Calculated properties

The (110) facet of LuZn2 (Imma) (7.3 Å film) was studied in HSE06, where its computed band gap equals 0.00 eV.

Within r2SCAN+SOC, Zr substituting for Hf in Mg2HfIn (P4/mmm) (1 in 8) is found to have a density of states within about 0.4 eV of the Fermi level of 0.420 states/eV per atom.

Within MS-PBEl, In5AlAs6 (P31m) is found to have a computed widest gap near the Fermi level of 0.279 eV and a computed gap between filled and empty levels of 0.279 eV.

Within r²SCAN, the (010) facet of NbRu3Ni2Al4 (Amm2) (4.2 Å film) (remark: doubtful) is found to have a density of states within about 0.2 eV of the Fermi level of 0.659 states/eV per atom.